Computed values

YMoN3 (Ama2) by HSE => volume 14.5 Å³/atom
ordered In0.5Ga0.5S0.5Se0.5 (Pmn21) by GGA-PBEsol => unit cell dimension a 3.884 Å, cell length b 4.525 Å, c 10.34 Å